hafnium rhodium iridium germanide (Hf2RhIrGe2) [#26] by r2SCAN => average net Bader charge per Hf atom 1.69 e, average net Bader charge per Rh atom -0.99 e, average net Bader charge per Ir atom -1.43 e, average net Bader charge per Ge atom -0.49 e
RhCu6Au [P4/mmm] by r2SCAN => Fermi-level density of states 0.43 per eV per atom
Li2Cu2TiS4 [I-42m] by r2SCAN + SOC => spin-splitting energy ΔE (VB) 0.00 meV, spin splitting ΔCB 0.00 meV
WFe4Ni [F-43m] by r2SCAN => ε1 at 633 nm -3.7, Im(ε) at 633 nm 29